Crystal & Symmetry & Theory & Remark & Formation energy [eV per atom] & experiment \\
\hline
NaVOF3 & C2/m & PBE+U & - & -2.9 & - \\
Ruddlesden-Popper Ba2PbO4 & I4/mmm, No. 139 & PBE & - & -2.0 & - \\
tetragonal BeTeO4 & I-4, No. 82 & MACE-MPA-0 (machine-learned potential) & - & -1.6 & - \\
rhombohedral Be3CdS3Se & R3m, No. 160 & r2SCAN & - & -0.9 & - \\
hexagonal Na2ThF6 & P-62m, No. 189 & SevenNet-0 (machine-learned potential) & - & -3.5 & - \\
orthorhombic GaC2N & P2221, No. 17 & SevenNet-0 (machine-learned potential) & doubtful: it relaxed to a cell whose proportions differ from the given one's by over 8% & 0.5 & - \\
monoclinic HfGe3O8 & P2/m, No. 10 & PBE & - & -2.1 & - \\
InGaAlSb3 & Cm & MACE-MPA-0 (machine-learned potential) & - & -0.1 & - \\
hexagonal TaSnS2 & P63/mmc, No. 194 & revTPSS & doubtful: it includes the strain energy of another functional's geometry & -0.9 & - \\
triclinic Rb2Fe3Ge5O14 & P-1, No. 2 & PBE+U & - & -2.0 & - \\
tetragonal HfGeO4 & P-421m, No. 113 & PBE & doubtful: it includes the strain energy of another functional's geometry & -2.5 & - \\
rhombohedral ordered In0.5Ga0.5AlSe3 & R3, No. 146 & PET-MAD-S 1.6 (machine-learned potential) & - & -0.7 & - \\
AsGaSe2Te & R3m & PET-MAD-S 1.6 (machine-learned potential) & doubtful: it includes the strain energy of another functional's geometry & -0.2 & - \\
trigonal ordered Sn0.5Si0.5C & P3m1, No. 156 & SevenNet-l3i5 (machine-learned potential) & - & 0.4 & - \\
hexagonal InS & P63/mmc, No. 194 & PBEsol & - & -0.4 & InS (Pnnm): formation enthalpy = -33.6 kcal/mol, or -0.729 eV/atom (298 K, combustion calorimetry) \\
cubic Sr2SmIn & Fm-3m, No. 225 & PBE & - & -0.1 & - \\
Ge2InBiTe5 & P3m1 & PBE & doubtful: it includes the strain energy of another functional's geometry & -0.1 & - \\
InGa2Al3P6 & Cm & PBEsol+D3(BJ) & doubtful: it includes the strain energy of another functional's geometry & -0.4 & - \\
tetragonal AlBa2NbO6 & P4/mmm, No. 123 & PBEsol & - & -3.0 & - \\
Ni2AsSb & P-6m2 & SCAN & - & -0.3 & - \\
PbMnTiO4 & I4mm & rev-vdW-DF2 & - & -2.0 & - \\
rhombohedral TaTiW5Mo & R3m, No. 160 & r2SCAN & - & -0.1 & - \\
monoclinic TaVCN & Cm, No. 8 & PBE & - & -0.7 & - \\
hexagonal WReSe4 & P-6m2, No. 187 & PBEsol & doubtful: it includes the strain energy of another functional's geometry & -0.3 & - \\
monoclinic ordered LiAlSe1.5Te0.5 & C2, No. 5 & PBE & - & -1.0 & - \\
Co3PtSi4 & R3 & r2SCAN & doubtful: it includes the strain energy of another functional's geometry & -0.4 & - \\
monoclinic ordered PdNi3Ge0.5Si3.5 & Pm, No. 6 & MACE-MPA-0 (machine-learned potential) & - & -0.5 & - \\
rhombohedral ordered Hf0.5Ti0.5Si & R-3m, No. 166 & PBE & - & -0.5 & - \\
GeSi9 & I-4 & LDA & doubtful: it includes the strain energy of another functional's geometry & 0.0 & - \\
trigonal ordered AlSb0.5As0.5 & P3m1, No. 156 & PET-OMat-S (machine-learned potential) & - & -0.3 & - \\
monoclinic RuPdGe2 & P21, No. 4 & LDA & - & -0.3 & - \\
tetragonal ordered Ca0.5Sr0.5O2 & I422, No. 97 & PBEsol+D3 & - & -2.1 & - \\